Calculated properties

Within LAK on r²SCAN geometries, an O atom (bonded to 1 In and 2 Ga; 3.44 Å from the defect) at an O vacancy holding two H (charge +2; as one H on metal and a hydroxyl; the missing O was bonded to 2 In and 1 Ga; nearest metals Ga at 1.8 Å, In at 2.3 Å, In at 2.9 Å, In at 3.7 Å and Ga at 3.7 Å) in amorphous In-Ga oxide (In:Ga = 1:1) (remark: such values missed their lab check; a learned potential made the glass) is found to have a C_Q (e²qQ/h) of ¹⁷O of 4.64 MHz.
Within HISS, oxygen vacancy with incorporated fluorine near the interface between amorphous ZrO2 and the amorphous Al2O3 beneath it (0.9 angstroms inside the Al2O3 (amorphous) from interface 1) (remark: one site in one model; includes a wider rearrangement of the stack; a lower structure may be missing; not checked against measurements) is found to have an E_reaction (passivation, F2 reservoir) at EF = E_midgap of amorphous ZrO2, negative for exothermic of -4.31 eV and a DFT reaction energy of HF passivation with 1/2 H2 by-product, EF at mid-gap in amorphous ZrO2 (negative values exothermic) of -1.27 eV.
Within r²SCAN+rVV10, the band of the O-H stretch of OH bonded to two Zn (one mode per cell) at the reacting site before the step O-H* + SiH3(NiPr2) → O-SiH3* + HNiPr2 on amorphous InGaZnO4 with 6.9 OH per nm² (1.2 nm² cell) (remark: such values missed their lab check in r2SCAN+rVV10; one small patch, and a learned potential made the glass) is found to have a harmonic frequency of 3762 cm-1, an anharmonic vibrational frequency in the Morse approximation of 3573 cm-1 and a harmonic freq. (deuterated, H → D) of 2739 cm-1.
Within LDA on r²SCAN+rVV10 geometries, a free-standing (111) film of 6 cation layers cut from polar orthorhombic (Pca21) ZrO2 (polar axis c, with 1 × (OH⁻ added on the positive face and H⁺ added on the negative face), doped with 2 N for O and 1 O vacancy per 46 Å² cell, dopants in the outermost cation layer at the polarization's positive face) (remark: the same calculation in r2SCAN+rVV10 missed its lab check; includes a lasting rearrangement of the host; the doped film is only metastable with the dopants in the middle) is found to have an E_seg relative to the film center (negative favors segregation) of -0.822 eV per N.
The band of the Si-O stretch of OH bonded to Si (mixed with the bend of OH bonded to Si; the lower in wavenumber of 2 such; one mode per cell) at the reacting site after the step O-H* + MoCl5 → O-MoCl4* + HCl on (101) surface of α-cristobalite SiO2 with 4.9 Q³ silanols/nm² (simulation cell of 1.6 nm²) was studied in PBEsol (remark: the product may have lower forms), where its d_avg of the bonds involved in the stretching mode equals 1.633 angstrom.
Within HSE06, a Ta atom occupying a Hf lattice site (TaHf) in ferroelectric orthorhombic HfO2 (charge 0, spin 1/2, about C1 symmetry, nucleus: Ta with 7 O at 2.02 to 2.25 Å, part of the defect and with the most spin) (remark: the electron may be partly the host's own) is found to have a ∫(ρ↑ − ρ↓) dV over the atom's Voronoi cell of 0.709 electrons, a s contribution to the site's PAW-sphere spin magnetisation of 0.081 electrons, a net p-electron spin within the atom's projector augmented-wave sphere of 0.002 electrons, a d-orbital spin population in the atom's PAW sphere of 0.700 electrons and a f-orbital spin population in the atom's PAW sphere of 0.001 electrons.
Within PBEsol ΔSCF on r²SCAN+rVV10 geometries, a C atom (in C6H17N2OZr; bonded to 3 H and C; one of 2 alike) of the adsorbed product of the step O-Zr(NEtMe)3* + H2O → O-Zr(NEtMe)2(OH)* + HNEtMe (earlier: Zr(NEtMe)4 binds at O-H and loses NEtMe as HNEtMe) on hydroxylated hexagonal La2O3(0001) surface at a coverage of 10.0 OH nm⁻² (adsorption density 0.83 nm⁻²) (remark: not checked against measurements; one of several forms of this termination; the surface is metastable, as it has a lower form; the product may have lower forms; a little less sure, as it converged slowly) is found to have a ΔBE(C 1s) relative to the C bonded to 3 H and C in gaseous tetrakis(ethylmethylamino)zirconium of -1.18 eV.
The reaction Si-H* + InMe3 → Si-InMe2* + CH4 (ligand exchange on a hydrogen-ended surface) on 4H-SiC(0001), with one H on each top Si atom (0.98 nm² cell) was studied in transition-state theory on HSE06-D3(BJ)//r²SCAN+rVV10 with a ωB97M-V cluster correction (remark: not checked against measurements; on the hexagonally stacked one of this polytype's two terraces), where its log10 reaction rate (s⁻¹ per free site, from the gas, 1 Torr, 100 °C) equals -20.4, its log10 reaction rate (s⁻¹ per free site, from the gas, 1 Torr, 200 °C) equals -16.1, its log10 reaction rate (s⁻¹ per free site, from the gas, 1 Torr, 300 °C) equals -13.3, its log10 reaction rate (s⁻¹ per free site, from the gas, 1 Torr, 400 °C) equals -11.3, its log10 of the rate constant (s⁻¹) for reaction from the adsorbed state at 100 °C equals -14.4 and its log10 of the rate constant (s⁻¹) for reaction from the adsorbed state at 200 °C equals -8.8.
Within ωB97M-V with measured sublimation enthalpies, the reaction Co(Me-amd)2(g) + 4 Zn(C2H5)2(g) → Co(s) + 4 Zn(g) + 10 C2H4(g) + 4 HCN(g) + 7 H2(g) (Me-amd: N,N'-dimethylacetamidinate) (remark: this method missed its lab check) is found to have an enthalpy change of the reaction at 298 K of 13.55 eV.
Within PBEsol on HSE06 geometries, an As–Li defect pair (AsN–LiGa) in wurtzite GaN (P6_3mc) (charge -1, spin 1/2, about C3v symmetry, nucleus: Ga with 3 N at 1.93 to 1.95 Å and 1 As at 2.30 Å, 2.3 Å from the atom with the most spin, mean of 3 alike) is found to have an e²qQ/h for ⁶⁹Ga of -6.97 MHz and a ∫(ρ↑ − ρ↓) dV over the atom's Voronoi cell of 0.025 electrons.
The reaction Zr(HCOO)* + F* + HCOOH(g) → Zr(HCOO)2* + HF(g) at the added Zr atom (originally bonded to 6 F) on (100) surface of β-ZrF4 with one ZrF4 unit added (cell area 1.54 nm²) was studied in rev-vdW-DF2//r²SCAN+rVV10 (remark: not checked against measurements), where its reaction energy for uptake of the ligand equals -0.38 eV.
N2H4* → 2 NH2* on F-precovered Mo(321) (10.8 F/nm²) (A = 1.11 nm²) was studied in RPBE//rev-vdW-DF2 (remark: any barrier to entering the layer is left out), where its ETS relative to the gas-phase reactant equals 0.40 eV.
Within r²SCAN, an O atom (bonded to 2 In and 1 Ga; to 3 In and 1 Ga without the defect; 3.81 Å from the defect) at interstitial H (charge +1; as a hydroxyl; nearest metals Ga at 2.3 Å, In at 2.4 Å, Ga at 2.6 Å, In at 3.0 Å and In at 3.4 Å) in amorphous In-Ga oxide (In:Ga = 2:1) (remark: not checked against measurements; a learned potential made the glass; without the cell's charged background, about 0.2 eV higher per unit of positive charge; with the core hole its sign may differ) is found to have a ΔEB(O 1s, initial state) with respect to the pristine-film O average of 0.61 eV and an initial-state O 1s core-level binding energy shift relative to the same atom in the defect-free structure of 0.04 eV.
Within r²SCAN+rVV10, the band of the bend of OH bonded to Si (mixed with the Si-O stretch of OH bonded to Si; motion of the slab's own bonds; one mode per cell) at the reacting site after the step O-H* + O-MoO2Cl* → (O)2MoO2* + HCl (earlier: MoO2Cl2 binds at O-H and loses Cl as HCl) on OH/H-terminated Si(100)-(2×1) (one of each per dimer, all OH on the same side of the dimer row) (simulation cell of 1.2 nm²) (remark: not checked against measurements; the product may have lower forms) is found to have an IR intensity per cell with the field normal to the surface of 7.7 km/mol.
A surface Rh atom (bonded to H and 9 Rh, and to Si of the adsorbate; 0.1 Å above the adsorbate-free surface's top heavy atom; one of 3 alike) beside reacted SiH3(NEt2) (split into C4H10NSi (on Rh) and 3 × H (on Rh)) on Rh(111) (clean surface) (adsorption density 1.01 nm⁻²) was studied in PBEsol ΔSCF on r²SCAN+rVV10 geometries (remark: its lab check passed, but had no case like this; other products may be lower), where its Rh 3d5/2 core-level binding energy relative to EF (calibrated against one experimental peak) equals 306.97 eV and its Rh 3d5/2 core-level shift with respect to the substrate line equals -0.24 eV.
Within rev-vdW-DF2, an ordered monolayer of the alcohol C8H18O (R-OH → RO* + ½ H2, R = octyl) on unmodified iridium (111) (grafting density 5.24 molecules/nm², 1 per simulation cell) (remark: not checked against measurements; a thicker slab probably binds a little more strongly) is found to have an average reaction energy per adsorbate (uncoated surface and gas as reference, negative = favourable) of -0.58 eV and a monolayer formation energy per unit area from the uncoated surface and the gas (negative if favourable) of -3.0 eV/nm².
Within RPBE on rescaled PBEsol geometries, the [011] step on the (100) surface of Ni (Fm-3m) (non-reconstructed (5 -1 1) vicinal slab, 1 ML step height, 6.1 Å terrace width) (remark: such dipoles came out smaller than the few measured ones) is found to have an electric dipole moment of one repeat length of step (positive for work function change ΔΦ < 0) of 0.073 D.
An O atom (bonded to 1 In and 2 Zn; 2.65 Å from the defect) at an O vacancy holding one H (charge -1; as H on metal; the missing O was bonded to 2 In and 1 Ga; nearest metals Ga at 1.6 Å, In at 1.7 Å, In at 2.4 Å, Zn at 3.3 Å and Zn at 3.7 Å) in amorphous In-Ga-Zn oxide (In:Ga:Zn = 5:1:6) was studied in r²SCAN (remark: not checked against measurements; a learned potential made the glass; it may ionize in a larger cell; metals trap two of the electrons, and in HSE06 such forms are almost never as stable as charge +1; without the cell's charged background, about 0.2 eV higher per unit of positive charge; with the core hole its sign may differ), where its ΔEB(O 1s, initial state) with respect to the pristine-film O average equals -0.02 eV and its initial-state O 1s core-level binding energy shift relative to the same atom in the defect-free structure equals -0.18 eV.
Within ωB97X-D3(BJ), the protonolysis channel of the gas-phase MoI4 + HN(CH3)2 reaction leading to Mo(N(CH3)2)I3 + HI is found to have a Mo-N bond length in the first product (bond formed by the reaction) of 1.85 angstrom, a Mayer bond order between the newly bonded Mo and N atoms in the first product of 1.22, a q_Hirshfeld(Mo) in product 1 of 0.44 e, a length of the new hydrogen–iodine bond in the second reaction product of 1.61 angstrom and a Mayer bond order (MBO) of the newly formed H–I bond in the second product of 0.99.
An Ag atom occupying an Al lattice site (AgAl) in sapphire (Al2O3) (charge 0, spin 1, about C3 symmetry, nucleus: Al with 6 O at 1.85 to 1.97 Å, 2.84 Å from the atom with the most spin, mean of 3 alike) was studied in HSE06, where its aluminum-27 nuclear quadrupole coupling eQV_zz/h equals -1.91 MHz, its quadrupolar asymmetry parameter ηQ equals 0.41, its ∫(ρ↑ − ρ↓) dV over the atom's Voronoi cell equals -0.004 electrons, its s contribution to the site's PAW-sphere spin magnetisation equals -0.001 electrons, its net p-electron spin within the atom's projector augmented-wave sphere equals -0.002 electrons and its d-orbital spin population in the atom's PAW sphere equals -0.001 electrons.
Within ωB97X-D3(BJ), the transition state of the gas-phase ligand exchange WOCl4 + Ga(CH3)3 → WO(CH3)Cl3 + Ga(CH3)2Cl (singlet path, step 2 of 2) is found to have an absolute value of the imaginary frequency of 50 cm-1 and a net Hirshfeld charge on the first reactant moiety of -0.12 e.
Vacancy-assisted Pd migration in Al2Pt (Fm-3m) (substitutional on the Al site, paired with an Al vacancy, chemical potentials limited by the elemental phases or spontaneous vacancy formation, competing compounds neglected) was studied in r²SCAN (remark: this method missed its lab check; diffusion in real samples may be far faster), where its Q with thermal equilibrium vacancies (Pt-rich limit) equals 1.91 eV and its Q with thermal equilibrium vacancies (Al-rich limit) equals 3.36 eV.
Within HSE06//r²SCAN+rVV10, the (2×1)-reconstructed Si0.5Ge0.5(100) surface with every dimer atom capped by a single H, after adsorbing 6.5 × 10¹⁴ O atoms/cm² (cell area 1.23 nm²) (remark: a rebuilt layer, which a real surface needn't reach; one random arrangement of the alloy; r2SCAN+rVV10 missed its lab check on level shifts) is found to have a surface-modification-induced change in vacuum level relative to the electrostatic potential at the slab center of 0.19 eV.
Within r²SCAN+rVV10, o-HfO2 (Pca21) with 12.5 cation % La filled layer by layer into adjacent cation planes stacked along [001] and compensating vacancies at 3.12% of the O positions (fully relaxed (zero stress), Hf28La4O62 supercell, single ferroelectric domain, Voigt axes 1 ∥ long lattice vector and 3 ∥ P counted from fluorite) (remark: not checked against measurements; the polar phase is strongly distorted) is found to have an e33 piezoelectric coefficient of -0.97 C/m2, an e31 piezoelectric coefficient of -0.52 C/m2, an e32 piezoelectric coefficient of -0.83 C/m2, an e15 piezoelectric coefficient of -0.02 C/m2 and an e24 piezoelectric coefficient of 0.44 C/m2.
Mo-site-doped 2H-MoS2 (P63/mmc) with an atomic ratio Nb/(Mo + Nb) of 3.12% (5.8×10²⁰ cm⁻³) (neutral dopants periodically arranged in the layered bulk, cell fixed to the undoped r2SCAN+rVV10 one, spin-orbit interaction omitted) was studied in HSE06 on r²SCAN+rVV10 geometries (remark: this method missed its lab check), where its calculated dopant-induced band-gap change ΔEg between host-derived band edges equals -0.089 eV.
The ligand transfer F* + BBr3 → Br* + BFBr2, which hands Br to a top In atom (originally bonded to 6 F) on (01-12) facet of InF3 (cell area 1.17 nm²) was studied in HSE06-D3(BJ)//r²SCAN+rVV10 (remark: r2SCAN+rVV10 missed its lab check on barriers; no saddle was found), where its Ea from the adsorbed state equals 0.43 eV.
barium-doped Hf0.5Zr0.5O2 in the polar Pca2_1 phase, Ba on 3.12% of cation sites with compensating V_O on 1.56% of O sites ((111) epitaxial film, biaxial strain of +1%, alloy modelled by one Zr16Hf15BaO63 SQS, spatially uniform switching by oxygen transit through the metal planes, via Pbcm) was studied in PBEsol (remark: not checked against measurements), where its ferroelectric switching energy barrier equals 150.0 meV per formula unit, its energy of the polarization-reversed state with respect to the starting state, for a fixed dopant arrangement equals 1.9 meV per formula unit and its half of the polarisation reversal 2P_s along the c-axis equals 65.6 μC/cm2.
An O atom (bonded to 1 In and 3 Zn; 3.85 Å from the defect) at an O vacancy holding one H (charge -1; as H on metal; the missing O was bonded to 2 In and 2 Zn; nearest metals In at 1.9 Å, Zn at 2.1 Å, Zn at 2.1 Å, In at 2.2 Å and Zn at 3.5 Å) in a-In-Zn-O (cation ratio In:Zn = 1:2) was studied in LAK on r²SCAN geometries (remark: such values missed their lab check; a learned potential made the glass; it may ionize in a larger cell; metals trap two of the electrons, and in HSE06 such forms are almost never as stable as charge +1), where its C_Q (e²qQ/h) of ¹⁷O equals -0.77 MHz.
A Re atom occupying a Si lattice site (ReSi) in β-N4Si3 (charge 0, spin 1/2, about Cs symmetry, nucleus: N with 2 Si at 1.70 to 1.72 Å and 1 Re at 1.89 Å, 1.89 Å from the atom with the most spin) was studied in HSE06, where its smallest-magnitude principal value of the ¹⁴N hyperfine tensor equals -1.86 MHz, its ¹⁴N HFC principal value Aii (second largest in magnitude) equals -2.69 MHz, its A(¹⁴N) principal value (largest in magnitude) equals -2.88 MHz and its part of the ¹⁴N hyperfine constant a_iso due to core-electron spin polarization equals 0.73 MHz.
Within RPBE ΔSCF on r²SCAN+rVV10 geometries, a Zr atom (in Cl3Zr; bonded to 3 Cl, and to 3 N of the surface) of the adsorbed product of the step N-H* + ZrCl4 → N-ZrCl3* + HCl on TiN(111), with a full layer of NH in the places of the next N (coverage 1.08 per nm²) (remark: its lab check passed, but had no case like this; an idealized termination; its calibration, in a metal, may not carry over; the product may have lower forms; less sure for a transition metal in a compound) is found to have a Zr 3d5/2 core-level binding energy relative to EF (calibrated against one experimental peak) of 180.90 eV.
the reaction CH3OH* → CH3* + OH* on Ru(10-15) precovered with 1.8 PhEt per nm² (1.69 nm² cell, PhEt: ethylbenzene) was studied in harmonic transition-state theory on optB88-vdW//rev-vdW-DF2 (remark: the same calculation in rev-vdW-DF2 missed its lab check on clean surfaces' barriers; only an estimate, as no saddle converged), where its decadic logarithm of the forward rate coefficient in s⁻¹ at 200 °C equals -1.7, its decadic logarithm of the forward rate coefficient in s⁻¹ at 300 °C equals 0.9, its decadic logarithm of the forward rate coefficient in s⁻¹ at 400 °C equals 2.8, its lg(k_rev/s⁻¹) at 300 °C, site-normalised, unit coverages equals -10.4 and its log10 of the reactive sticking probability at 300 °C, assuming no blocking by the layer equals -9.2.
SiI3 on Si-terminated h-MoSi2(10-11) was studied in rev-vdW-DF2 (remark: this method missed its lab check; the surface itself rearranges; an adsorbate has partly split), where its formation energy referenced to gas-phase HI, SiH4 and H2 equals -3.62 eV.